Simulation summary

| Formula | System | Method | Remark | ΔE from the separately adsorbed products to the top of the proposed path [eV] |
|---|---|---|---|---|
| H abstraction from BH3* forming BH2* and H* on Ir(111) functionalized with 3.1 acac per nm² | 1.61 nm² cell, acac: acetylacetonate | RPBE//rev-vdW-DF2 | the layer rearranges into a lower form than its reference; an adsorbed state may be short-lived; the layer has a lower arrangement that the search missed; the search may have missed a lower arrangement of the layer; no saddle was found on the path; further bonds break past the saddle; the top lies below the separated reactants or products | -0.35 |
| SiH2I2* dissociation to SiH2I* + I* over Cl-precovered (10.3 nm⁻²), Si-terminated C54-TiSi2(111) | 1.36 nm² of surface per periodic cell | optB88-vdW//rev-vdW-DF2 | the same calculation in rev-vdW-DF2 missed its lab check on clean surfaces' barriers; the surface itself rearranges; the layer rearranges into a higher form than its reference, and a lower one may exist; an adsorbed state may be short-lived; the layer rearranges into a lower form than its reference; the layer has a lower arrangement that the search missed; the barrier may be too high, as the path starts above the reactants' lowest state; counts from the reactant's rearranged layer; the top may be too high, as its layer is in a higher form than the reactant's; may include a further rebuilding of the surface; no saddle was found on the path | 2.33 |